Relaxed structures from a DFT study of Sc on Ag's site at the 1/2⟨110⟩ edge dislocation in Ag (Fm-3m)

They can include metastable forms and reference structures, such as a clean host or a free molecule. Learned potentials proposed many of the starting structures, and made any amorphous part.

The defect in the perfect supercell (Ag287Sc), relaxed in PBEsol with the first 48 atoms held:
288
Lattice="22.9323 0 0 11.4661 21.0646 0 0 0 9.93" pbc="T T T"
Ag 5.733 7.022 0
Ag 8.6 7.022 0
Ag 11.466 7.022 0
Ag 14.333 7.022 0
Ag 10.033 2.341 0.828
Ag 18.633 9.362 0.828
Ag 21.499 9.362 0.828
Ag 24.366 9.362 0.828
Ag 21.499 16.384 0.828
Ag 8.6 4.681 1.655
Ag 11.466 4.681 1.655
Ag 20.066 11.703 1.655
Ag 22.932 11.703 1.655
Ag 10.033 0 2.483
Ag 7.166 7.022 2.483
Ag 10.033 7.022 2.483
Ag 12.899 7.022 2.483
Ag 21.499 14.043 2.483
Ag 17.199 9.362 3.31
Ag 20.066 9.362 3.31
Ag 22.932 9.362 3.31
Ag 25.799 9.362 3.31
Ag 10.033 4.681 4.138
Ag 21.499 11.703 4.138
Ag 5.733 7.022 4.965
Ag 8.6 7.022 4.965
Ag 11.466 7.022 4.965
Ag 14.333 7.022 4.965
Ag 10.033 2.341 5.793
Ag 18.633 9.362 5.793
Ag 21.499 9.362 5.793
Ag 24.366 9.362 5.793
Ag 21.499 16.384 5.793
Ag 8.6 4.681 6.62
Ag 11.466 4.681 6.62
Ag 20.066 11.703 6.62
Ag 22.932 11.703 6.62
Ag 10.033 0 7.448
Ag 7.166 7.022 7.448
Ag 10.033 7.022 7.448
Ag 12.899 7.022 7.448
Ag 21.499 14.043 7.448
Ag 17.199 9.362 8.275
Ag 20.066 9.362 8.275
Ag 22.932 9.362 8.275
Ag 25.799 9.362 8.275
Ag 10.033 4.681 9.103
Ag 21.499 11.703 9.103
Ag 0.01 0.02 0.005
Ag 2.875 0.003 0.004
Ag 5.737 0.002 -0.001
Ag 8.601 0.002 0.001
Ag 11.465 0.001 0.002
Ag 14.329 0 0.001
Ag 17.191 0.002 0.005
Ag 20.055 0.017 0.006
Ag 22.933 7.023 -0.001
Ag 8.601 14.037 0.005
Ag 11.467 14.037 0.004
Ag 14.333 14.043 0
Ag 17.201 14.043 0
Ag 20.066 14.043 0
Ag 22.932 14.043 0
Ag 25.798 14.043 0.001
Ag 28.665 14.044 0.001
Ag 4.303 2.342 0.828
Ag 7.167 2.341 0.829
Ag 12.899 2.341 0.829
Ag 15.762 2.342 0.829
Ag 21.498 2.349 0.824
Ag 1.444 2.357 0.832
Ag 18.621 2.357 0.832
Ag 7.167 9.363 0.829
Ag 10.033 9.361 0.83
Ag 12.899 9.362 0.829
Ag 15.767 9.361 0.828
Ag 27.232 9.361 0.827
Ag 10.034 16.367 0.839
Ag 12.898 16.387 0.824
Ag 15.767 16.383 0.826
Ag 18.635 16.383 0.827
Ag 24.364 16.384 0.828
Ag 27.233 16.384 0.827
Ag 30.102 16.386 0.824
Ag 14.344 18.726 1.649
Ag 28.655 18.725 1.649
Ag 2.872 4.69 1.657
Ag 5.734 4.681 1.656
Ag 14.331 4.681 1.656
Ag 17.192 4.69 1.658
Ag 20.065 4.684 1.653
Ag 22.932 4.684 1.654
Ag 8.601 11.703 1.658
Ag 11.467 11.702 1.659
Ag 14.334 11.703 1.655
Ag 17.199 11.703 1.654
Ag 25.799 11.703 1.655
Ag 28.665 11.702 1.656
Ag 11.478 18.725 1.67
Ag 17.204 18.725 1.658
Ag 20.067 18.725 1.656
Ag 22.931 18.724 1.655
Ag 25.795 18.724 1.659
Ag 31.526 18.723 1.67
Ag 1.44 0.003 2.485
Ag 4.306 0.003 2.484
Ag 7.168 0.002 2.484
Ag 12.898 0.001 2.484
Ag 15.76 0.002 2.485
Ag 18.627 0.002 2.485
Ag 21.499 -0.001 2.474
Ag 4.302 7.025 2.484
Ag 15.763 7.025 2.485
Ag 18.632 7.023 2.482
Ag 21.498 7.026 2.479
Ag 24.365 7.023 2.482
Ag 10.034 14.03 2.498
Ag 12.9 14.045 2.484
Ag 15.766 14.045 2.481
Ag 18.634 14.043 2.481
Ag 24.364 14.044 2.482
Ag 27.232 14.044 2.482
Ag 30.098 14.044 2.484
Ag 2.869 2.342 3.31
Ag 5.735 2.342 3.312
Ag 8.6 2.341 3.311
Ag 11.465 2.342 3.311
Ag 14.331 2.341 3.313
Ag 17.197 2.341 3.311
Ag 20.064 2.342 3.306
Ag 22.932 2.34 3.306
Ag 5.734 9.364 3.311
Ag 8.6 9.361 3.311
Ag 11.467 9.361 3.311
Ag 14.332 9.364 3.311
Ag 11.466 16.383 3.316
Ag 14.334 16.384 3.308
Ag 17.201 16.384 3.307
Ag 20.067 16.383 3.311
Ag 22.931 16.383 3.31
Ag 25.796 16.383 3.308
Ag 28.663 16.384 3.309
Ag 31.532 16.382 3.316
Ag 4.301 4.681 4.139
Ag 7.168 4.682 4.139
Ag 12.899 4.682 4.139
Ag 15.765 4.68 4.139
Ag 18.631 4.682 4.136
Ag 21.498 4.69 4.13
Ag 24.365 4.682 4.135
Ag 7.167 11.702 4.14
Ag 10.034 11.694 4.145
Ag 12.901 11.702 4.139
Ag 15.767 11.704 4.136
Ag 18.633 11.702 4.137
Ag 24.364 11.702 4.136
Ag 27.231 11.703 4.137
Ag 12.92 18.725 4.139
Ag 15.771 18.725 4.137
Ag 18.635 18.724 4.138
Ag 21.499 18.724 4.138
Ag 24.363 18.724 4.138
Ag 27.227 18.724 4.138
Ag 30.078 18.724 4.137
Ag 32.965 18.724 4.138
Ag 0.001 0.002 4.959
Ag 2.869 0.001 4.966
Ag 5.735 0.001 4.967
Ag 8.601 0.001 4.965
Ag 11.465 0.001 4.965
Ag 14.331 0 4.968
Ag 17.198 0 4.967
Ag 20.066 0.001 4.96
Ag 17.2 7.02 4.964
Ag 20.065 7.023 4.965
Ag 22.933 7.023 4.965
Ag 25.798 7.021 4.964
Ag 8.6 14.044 4.97
Ag 11.468 14.042 4.97
Ag 14.335 14.043 4.964
Ag 17.201 14.043 4.962
Ag 20.067 14.042 4.965
Ag 22.932 14.043 4.965
Ag 25.797 14.042 4.964
Ag 28.663 14.042 4.965
Ag 1.434 2.34 5.791
Ag 4.3 2.34 5.793
Ag 7.167 2.341 5.794
Ag 12.898 2.341 5.795
Ag 15.766 2.339 5.794
Ag 18.633 2.34 5.792
Ag 21.498 2.355 5.777
Ag 7.167 9.361 5.794
Ag 10.034 9.358 5.796
Ag 12.9 9.361 5.794
Ag 15.769 9.359 5.79
Ag 27.23 9.359 5.792
Ag 10.033 16.385 5.801
Ag 12.905 16.382 5.791
Ag 15.772 16.382 5.791
Ag 18.634 16.383 5.791
Ag 24.364 16.383 5.792
Ag 27.226 16.381 5.792
Ag 30.092 16.381 5.79
Ag 2.867 4.682 6.619
Ag 5.733 4.681 6.62
Ag 14.333 4.681 6.621
Ag 17.199 4.681 6.62
Ag 20.065 4.682 6.617
Ag 22.932 4.681 6.617
Ag 8.6 11.7 6.621
Ag 11.467 11.7 6.622
Ag 14.34 11.694 6.618
Ag 17.201 11.703 6.619
Ag 25.798 11.703 6.62
Ag 28.66 11.694 6.619
Ag 11.473 18.726 6.606
Ag 14.344 18.724 6.627
Ag 17.203 18.725 6.617
Ag 20.067 18.725 6.62
Ag 22.932 18.724 6.62
Ag 25.794 18.724 6.617
Ag 28.654 18.723 6.627
Ag 31.52 18.724 6.605
Ag 4.299 0 7.448
Ag 7.168 0 7.448
Ag 12.897 0.001 7.449
Ag 15.765 0.001 7.449
Ag 21.498 0.017 7.437
Ag 4.301 7.023 7.448
Ag 15.765 7.023 7.447
Ag 18.633 7.022 7.447
Ag 21.499 7.023 7.445
Ag 24.365 7.021 7.446
Ag 12.911 14.027 7.444
Ag 15.77 14.042 7.447
Ag 18.633 14.044 7.446
Ag 24.365 14.043 7.447
Ag 27.229 14.042 7.448
Ag 30.088 14.027 7.444
Ag 1.43 -0.002 7.451
Ag 10.034 14.035 7.451
Ag 30.1 21.062 7.451
Ag 2.867 2.34 8.275
Ag 5.734 2.341 8.275
Ag 8.6 2.341 8.276
Ag 11.466 2.341 8.276
Ag 14.331 2.341 8.275
Ag 17.199 2.341 8.276
Ag 20.065 2.347 8.272
Ag 22.931 2.347 8.27
Ag 5.734 9.362 8.277
Ag 8.599 9.361 8.276
Ag 11.467 9.361 8.277
Ag 14.333 9.362 8.277
Ag 11.477 16.367 8.269
Ag 14.341 16.382 8.271
Ag 17.203 16.384 8.275
Ag 20.067 16.383 8.274
Ag 22.931 16.383 8.275
Ag 25.795 16.382 8.276
Ag 28.657 16.381 8.272
Ag 31.522 16.364 8.27
Ag 4.301 4.682 9.102
Ag 7.167 4.681 9.102
Ag 12.899 4.681 9.103
Ag 15.764 4.682 9.103
Ag 18.631 4.683 9.101
Ag 21.499 4.687 9.1
Ag 24.365 4.682 9.1
Ag 7.167 11.702 9.105
Ag 10.033 11.697 9.106
Ag 12.901 11.701 9.104
Ag 15.768 11.702 9.102
Ag 18.633 11.702 9.102
Ag 24.365 11.702 9.103
Ag 27.231 11.702 9.104
Ag 12.919 18.726 9.103
Ag 15.791 18.725 9.103
Ag 18.642 18.725 9.102
Ag 21.499 18.724 9.103
Ag 24.356 18.724 9.104
Ag 27.207 18.724 9.102
Ag 30.079 18.723 9.102
Sc 32.965 18.724 9.103
Ag 17.199 7.022 9.929
Ag 20.065 7.023 9.929
Ag 25.798 7.022 9.929
